| crystal | symmetry | case | method | remark | result | measured |
|---|---|---|---|---|---|---|
| orthorhombic BiAg₃Se₄ | Pmn2₁, orthorhombic | - | HSE06 | doubtful: it includes the strain energy of another functional's geometry | energy relative to the Pc phase -69.19 meV atom⁻¹ | - |
| hexagonal Mn₂Ge | P6₃/mmc, hexagonal | -3% uniaxial strain along [0001], other dimensions held | PBEsol | - | average distance from each atom to its closest neighbor 2.390 angstrom; minimum first-shell distance around Ge 2.376 angstrom; longest Ge bond length in the first coordination shell 2.666 angstrom | - |
| tetragonal GaIn₂N₃ | P4̄m2, tetragonal | - | PET-OMAD-S+D3(BJ) (machine-learned potential) | - | elastic modulus C44 83.36 GPa; Poisson's ratio (Voigt–Reuss–Hill average) 0.323; Vickers hardness (empirical model) 9.159 GPa; longitudinal sound velocity v_l (polycrystalline) 5.823 km/s; transverse wave speed c_T in a polycrystalline solid 2.975 km/s; Debye characteristic temperature from elastic data 413.8 K | - |
| trigonal Li₁₄P₂N₆O₃ | P3̄, trigonal | +2.4% biaxial strain in the (0001) plane | TPSS | doubtful | hole effective mass (harmonic mean over directions) 2.550 m0 | - |
| triclinic tellurium monoiodide (TeI) | P1̄, triclinic | - | GW (G0W0 from PBE) | - | computed E_g 1.4 eV | TeI (α, P-1): optical gap = 1.0 eV (powder, diffuse reflectance) |
| tetragonal BiSc₄S₃ | I4/mmm, tetragonal | - | PBEsol | - | V/N 20 Å³ per atom | - |
| orthorhombic Al₄NAs₃ | Amm2, orthorhombic | at 8 GPa | TPSS | - | mean density of states in a window of roughly ±0.2 eV centred on E_F 0.112 states/eV per atom | - |
| C7H4Cl2Se | P21/m | - | rVV10 | without LO-TO splitting | highest optical phonon frequency at Γ 3119 cm⁻¹ | - |